DFT results

| Compound | Space group | Case | Theory | Remark | Result |
|---|---|---|---|---|---|
| a free-standing (010) film of 6 cation layers cut from monoclinic (P21/c) ZrO2 | - | with 2 HF taken up on each face per 27 Å² cell | r2SCAN+rVV10 | not checked against measurements | ⟨M–OH⟩ bond length for surface OH shared by 2 metal centers 2.12 Å; Bader group charge averaged over surface OH species with 2-fold cation coordination -0.65 e |
| Al–Ta pair (neutral atoms, isolated) | - | state: lowest found, energy reference: free atoms | scalar-relativistic PBE0 | not checked against measurements | interaction potential at an internuclear distance of 0.6 Å 742.3 eV; interaction potential at an internuclear distance of 0.7 Å 433.8 eV; interaction potential at an internuclear distance of 0.8 Å 271.0 eV |
| clean (0001) surface of ruthenium | - | reaction [C4H7O2]* + Hf(NMe2)4 → NMe2* + [C4H7O2]Hf(NMe2)3* (Hf(NMe2)4 = tetrakis(dimethylamido)hafnium) at a full inhibitor layer of butanoic acid (bound by nPrCOOH → C4H7O2* + ½ H2; 6.3 per nm²), less one molecule per cell,, cell footprint 1.57 nm², gas pressure set to 10 Pa | transition-state theory on optB88-vdW//r2SCAN+rVV10 | not checked against measurements; from a constrained structure, not a true saddle; with estimated vibrations | log10 of the surface reaction rate constant relative to the adsorbed state, k in s⁻¹, T = 250 °C -48.0 |
| aqueous cleavage of the Si-N bond of Si(NH2)2(OH)-NHSiH3 (a cluster model of silicon nitride) by H2O2 (keeping its O-O bond) | - | microsolvated by 3 extra waters, 1 mol/L etchant, associative route | ωB97M-V/SMD//B3LYP-D4 | this method missed its lab check; ωB97M-V's Si-N barriers are far below those from measured etch rates | Δ‡G at 25 °C (greatest increase from the reactants or any preceding local minimum) 63.5 kJ mol⁻¹; log10 of the Eyring rate constant per bond (s⁻¹) at 25 °C and 1 M etchant 1.7; Eyring log(k2/M⁻¹ s⁻¹) per bond at 25 °C and infinite dilution 1.7 |
| Au | Fm-3m, cubic | H_i migration, without tunneling correction | r2SCAN+rVV10 + harmonic transition-state theory on rescaled r2SCAN geometries and vibrations | the same calculation in r2SCAN missed its lab check on activation energies | log10 of the diffusion coefficient in m²/s at 100 °C -8.2; log10 of the diffusion coefficient in m²/s at 400 °C -7.6; log10 of the diffusion coefficient in m²/s at 800 °C -7.4; diffusion Ea (local Arrhenius slope, 400 °C) 0.09 eV; log10 D0 (D0 in m²/s, T = 400 °C) -6.9 |
| Ti–O bond-breaking reaction between HF2⁻ and Ti(OH)3-OSi(OH)3 (titanium silicate in the cluster approximation) under aqueous conditions | - | with 3 extra explicit water molecules and 1 M etchant, route where the new group first attaches to the metal | LC-ωPBE-D3(BJ)/SMD//B3LYP-D4 | this method missed its lab check; the metal has fewer neighbors than in many solids, so may react far more easily than its film; the metal may hold too few waters; ωB97M-V's barriers on metals are below measured ones; forms with a further bridge, which can be much lower, were left out | Δ‡G at 25 °C (greatest increase from the reactants or any preceding local minimum) 49.4 kJ mol⁻¹; log10 of the Eyring rate constant per bond (s⁻¹) at 25 °C and 1 M etchant 4.1 |
| tricarbonyl(2,3-dimethylbutadiene)ruthenium adsorbed on hydroxylated α-Al2O3(0001), with 15.3 bridging OH per nm² | - | coverage 0.73 per nm², intact | ωB97M-V//r2SCAN+rVV10 | not checked against measurements | E_slab+ads − E_slab − E_ads,free -0.81 eV |
| gas-phase dissociative electron attachment e⁻ + GaMe(NHtBu) → GaMe + NHtBu⁻ | - | - | PBE0-D3(BJ)//ωB97X-D3(BJ) | not checked against measurements | reaction threshold energy from thermochemistry at 0 K 1.26 eV |
| fcc Ir Σ5 (310)[001] symmetric tilt grain boundary with Al segregant | - | on Ir sites, solute coverage 1.07 atoms/nm² | PBEsol with spin–orbit coupling + Landauer transport | the same calculation in r2SCAN missed its lab check on pure metals' clean boundaries; may not be converged | excess specific resistance relative to the clean boundary 0.029 fΩ m²; AR 0.855 fΩ m²; mean reflection coefficient for electrons 62.5 %; Landauer conductance per unit area 0.7316 ×10¹⁵ S/m² |
| zincblende AlAs | - | As on the Al site, most stable configuration of each charge state | DD-r2SCAN | not checked against measurements | one third of the trace of the isotropic elastic dipole tensor, Tr(P)/3, in the +1 charge state with the Fermi energy at the valence-band edge (positive if the defect expands the lattice) 2.6 eV |
| hexagonal GaN | - | Cr at the Ga position, RTA at 300 K, q = +1, S = 2/2, n_def = 1×10²⁰ cm⁻³, without phonon–carrier scattering | PBEsol (partly with r2SCAN force constants) + T-matrix and Boltzmann transport | the same calculation in r2SCAN missed its lab check on dopants that give free carriers; the defect's scattering is probably a little low; leaves out scattering by the defect's spin or reorientation; the change in the bonds probably reaches beyond the atoms calculated; from a small supercell, whose images affect the defect strongly | phonon frequency at 50% cumulative lattice thermal conductivity 2.6 THz; phonon mean free path at 50% cumulative thermal conductivity 550 nm |
| amorphous SiO2 with 4.1 OH/nm² | - | tricarbonyl(trimethylenemethane)ruthenium adsorbed on a full inhibitor layer of methanesulfonic acid (bound by MeSO3H + OH* → CH3SO3* + H2O; 3.4 per nm²), in-plane cell area 1.45 nm² | r2SCAN+rVV10 | not checked against measurements; one patch of a glass that a learned potential made; the slab has a lower form | molecular E_ads, negative for exothermic adsorption -0.67 eV |
| gaseous ZnMe(NEtMe) | - | - | PBE0-D3(BJ) | - | r(Zn-C) between the central atom and the ligand 1.911 Å; r(Zn-N) between the central atom and the ligand 1.811 Å; q(Zn) of the central atom, IAO 1.25 e; QTAIM atomic charge q(Zn) at the central atom 0.92 e |
| the gas-phase ion-pair formation e⁻ + TaCl3I → TaCl2I⁺ + Cl⁻ + e⁻ | - | - | PBE0-D3(BJ)//ωB97X-D3(BJ) | not checked against measurements | reaction threshold energy from thermochemistry at 0 K 8.25 eV |
| HfO2(-111) (monoclinic, fluorinated surface, 18.3 F/nm²) | - | reaction Hf(acac)3* + F* → Hf vacancy + HfF(acac)3(g) at a top Hf atom (originally bonded to already come out onto the surface, 6.3 Å from its site, and has 6 F), 1.31 nm² supercell with the surface rebuilt | rev-vdW-DF2//r2SCAN+rVV10 | not checked against measurements; crowded by its periodic images; the surface has many rebuilt forms, and lower ones may exist; the surface is metastable, as it has a lower form | desorption energy (E_des) of the etch product 3.58 eV |
| an O vacancy near the interface of HfO2/SiO2 on Si(001) | - | 0.3 Å into the Si from interface 1, the upper (001) face of Si against SiO2, total charge 0, reaction: Si-Si + HF → Si-F + H-Si | r2SCAN + harmonic transition-state theory | one path at one site in one model; only H's modes are counted; no tunnelling; not checked against measurements | hydrogen-to-deuterium isotope effect on the forward reaction rate at 125 °C 3.7; hydrogen-to-deuterium isotope effect on the forward reaction rate at 400 °C 2.3; reverse-rate isotope ratio, H over D, at T = 125 °C 2.0; reverse-rate isotope ratio, H over D, at T = 400 °C 1.6 |